DFT results

| Compound | Symmetry | System | Method | Result |
|---|---|---|---|---|
| ZrI4 (zirconium tetraiodide) | P2/c, No. 13 | uniaxial strain ∥ [100]: +1.2% | PBE+D3(BJ) | d_max from Zr to its first coordination shell 3.028 Å; mean transverse strain ε_trans -0.301 % |
| Hf3ZrO8 | Cmmm | at 2.5 GPa | r2SCAN | d_max from Zr to its first coordination shell 2.194 Å; relative volume change -0.892 % |
| ZrMo3S8 | Pmm2, No. 25 | - | PBE+D3(BJ) | d_max from Zr to its first coordination shell 2.555 Å |
| ZrTiGe2 | Amm2 | +1% biaxial strain in the (001) plane | LDA | d_max from Zr to its first coordination shell 3.168 Å; strain component in the direction normal to (001) -1.296 % |
| HfZrNbN3 | Imm2, No. 44 | (100)-plane biaxial strain: +0.75% | PBE | d_max from Zr to its first coordination shell 2.318 Å; strain component in the direction normal to (100) -0.539 % |
| Zr3N2O3 | Cmcm, No. 63 | uniaxial strain ∥ [001]: -0.5% | PBEsol | d_max from Zr to its first coordination shell 2.299 Å; mean transverse strain ε_trans 0.121 % |
| ZrWO5 | Pmm2 | - | PBE | d_max from Zr to its first coordination shell 2.183 Å |
| Hf3Zr3N4 | Cm, No. 8 | uniaxial strain ∥ [001]: +1% | PBEsol | d_max from Zr to its first coordination shell 2.305 Å; mean transverse strain ε_trans -0.255 % |
| Hf2Zr5CN6 | Cm, No. 8 | (001)-plane biaxial strain: -1.2% | PBEsol | d_max from Zr to its first coordination shell 2.322 Å; strain component in the direction normal to (001) 0.876 % |
| BaSrZr2O6 | Amm2 | - | PBEsol | d_max from Zr to its first coordination shell 2.106 Å |
| Co4HfZrSi4 | C2/m, No. 12 | (100)-plane biaxial strain: -0.75% | PBE | d_max from Zr to its first coordination shell 3.056 Å; strain component in the direction normal to (100) 0.562 % |
| ZrTi3Si4 | Cmc2_1, No. 36 | (100)-plane biaxial strain: -3% | r2SCAN | d_max from Zr to its first coordination shell 2.769 Å; strain component in the direction normal to (100) 2.135 % |
| Zr2NTe | Pmm2, No. 25 | - | PBE | d_max from Zr to its first coordination shell 2.481 Å |
| HfZrTi2O8 | Cmm2, No. 35 | uniaxial strain ∥ [100]: +1% | r2SCAN | d_max from Zr to its first coordination shell 2.103 Å; mean transverse strain ε_trans -0.120 % |
| ZrSi2 | Cmcm | - | PBE | d_max from Zr to its first coordination shell 2.989 Å |
| HfZr5N6 | C2/m | +1% uniaxial strain along [010] | PBEsol | d_max from Zr to its first coordination shell 2.309 Å; mean transverse strain ε_trans -0.273 % |
| HfZrO4 | Pmmn | -0.5% uniaxial strain along [100] | LDA | d_max from Zr to its first coordination shell 2.328 Å; mean transverse strain ε_trans 0.168 % |
| ZrVW | Imma, No. 74 | - | PBE | d_max from Zr to its first coordination shell 3.255 Å |
| Zr2CrSi6 | C222 | -2.4% biaxial strain in the (100) plane | PBE | d_max from Zr to its first coordination shell 3.260 Å; strain component in the direction normal to (100) 1.273 % |
| Zr3MoN4 | Cmmm | at 3 GPa | PBEsol | d_max from Zr to its first coordination shell 2.236 Å; relative volume change -1.026 % |
| BaPbZr2O6 | Amm2, No. 38 | - | PBEsol | d_max from Zr to its first coordination shell 2.155 Å |
| ZrNb5 | P2/m, No. 10 | uniaxial strain ∥ [010]: +1.5% | PBE | d_max from Zr to its first coordination shell 3.405 Å; mean transverse strain ε_trans -0.647 % |
| ZrGe2 | Cmcm | +2.4% uniaxial strain along [100] | PBEsol | d_max from Zr to its first coordination shell 3.115 Å; mean transverse strain ε_trans -0.677 % |
| Pb2ZrSnO6 | Pmm2, No. 25 | - | PBE | d_max from Zr to its first coordination shell 2.264 Å |